Formula  Space group  Case  Method  E<sub>surf</sub> [J m⁻²]
BaGdO<sub>2</sub>  R-3m, rhombohedral  (01-12)-oriented surface  r²SCAN  0.55